Calculated properties

Sc2GaC [P63/mmc] by rev-vdW-DF2 → V/N 17.1 Å^3/atom